compound & symmetry & system & theory & remark & result \\
\hline
InAs & #216 & compressed along the [100] axis, cell otherwise free to relax & r2SCAN & on a k-mesh that may miss the band edges & theoretical band gap (at 22% compressive strain) 0.00 eV; theoretical band gap (at 24% compressive strain) 0.00 eV; theoretical band gap (at 26% compressive strain) 0.00 eV; theoretical band gap (at 28% compressive strain) 0.00 eV; theoretical band gap (at 30% compressive strain) 0.00 eV \\
Ge & Fd-3m & ordered alloy with S on 1 of 16 Ge sites, neutral Ge15S cell of symmetry F-43m, in shear on (111) along [11-2], other stresses relaxed & HSE06 on r2SCAN geometries & on a coarse k-mesh that may miss the band edges & band gap (from the highest filled to the lowest empty level, so zero if the guest adds carriers, at r2SCAN's highest stress) 0.00 eV \\
MgF2 & #136 & rutile structure, uniaxial tensile stress along [100] & HSE06 on r2SCAN geometries & on a coarse k-mesh that may miss the band edges & band gap (at r2SCAN's highest stress) 8.33 eV \\
GaSb & #216 & under (001)[100] shear, all other stress components relaxed & r2SCAN & on a k-mesh that may miss the band edges & theoretical band gap (at 0% shear strain) 0.38 eV; theoretical band gap (at 1.4% shear strain) 0.32 eV; theoretical band gap (at 3.5% shear strain) 0.23 eV; theoretical band gap (at 7% shear strain) 0.00 eV; theoretical band gap (at 10.5% shear strain) 0.00 eV; theoretical band gap (at 14% shear strain) 0.00 eV \\